{"compound": "ordered Sn₀.₅Ge₁.₅SiN₄", "space_group": "Pm", "system": "neutral nitrogen monovacancy (site 2 of 8), periodic cell with 28 atoms", "method": "GGA-PBEsol", "remark": "doubtful", "total magnetization of the cell [μB]": 0.373, "maximum local spin moment [μB]": 0.029}
{"compound": "ordered AlAs₀.₅Sb₀.₅", "space_group": "R3m", "system": "neutral arsenic monovacancy, periodic cell with 28 atoms", "method": "revPBE+D3(BJ)", "remark": "doubtful: the moment doesn't fit the electron count, so bands are partly filled on this k-mesh", "total magnetization of the cell [μB]": 0.629, "maximum local spin moment [μB]": 0.149}